Calculated properties

r2SCANh+SOC gives monoclinic As$_3$Cu$_2$PY$_2$Zn$_2$ [No. 8] a mean atomic volume of 19.0 Å^3/atom.
DFT (PBEsol) predicts that L12 Co$_3$Nb [No. 221] has a mean atomic volume of 11.5 Å^3/atom.
DFT-LDA gives CuTlTe2 [I-42d] a mean atomic volume of 30.3 Å^3/atom.
HISS predicts that YCoAl2 [Cmcm] has a mean atomic volume of 17.4 Å^3/atom.